First-principles data

PBEsol ΔSCF on r2SCAN+rVV10 geometries run on bare, unpassivated amorphous Al₂O₃, Cl atom (bonded to Al) of intact adsorbed AlCl3, at a coverage of 0.90/nm² (remark: not checked against measurements; one small patch, and a learned potential made the glass; partly dissociated, with a bond stretched by over 18%; a bond of the surface opens) finished: core-level Cl 2p3/2 binding-energy shift (relative to Cl bonded to Al in gaseous AlCl3) = -1.53 eV
r2SCAN ΔSCF on r2SCAN+rVV10 geometries run on AlN(0001) with three OH and one H₂O per four outermost Al atoms, one on each, Cl atom (bonded to Si; accepting an H bond from O; one of 2 alike) of intact adsorbed SiCl4, at a coverage of 1.00/nm² (remark: not checked against measurements; the slab has an unscreened polarization field; the surface is metastable, as it has a lower form; partly dissociated, with a bond stretched by over 18%; a bond of the surface opens) finished: core-level Cl 2p3/2 binding-energy shift (relative to Cl bonded to Si in gaseous SiCl4) = -2.51 eV, initial-state part of the Cl 2p3/2 shift (relative to Cl bonded to Si in gaseous SiCl4) = -1.32 eV, final-state (screening) part of the Cl 2p3/2 shift (relative to Cl bonded to Si in gaseous SiCl4) = -1.19 eV
r2SCAN ΔSCF on r2SCAN+rVV10 geometries run on HfO₂(001) (monoclinic, clean surface), Cl atom (bonded to Hf of the surface) of reacted Cl2 (split into Cl (on Hf) and Cl (on O)), at a coverage of 0.95/nm² (remark: not checked against measurements; the surface is metastable, as it has a lower form; other products may be lower) finished: core-level Cl 2p3/2 binding-energy shift (relative to Cl bonded to Cl in gaseous Cl2) = -3.85 eV, initial-state part of the Cl 2p3/2 shift (relative to Cl bonded to Cl in gaseous Cl2) = -1.89 eV, final-state (screening) part of the Cl 2p3/2 shift (relative to Cl bonded to Cl in gaseous Cl2) = -1.96 eV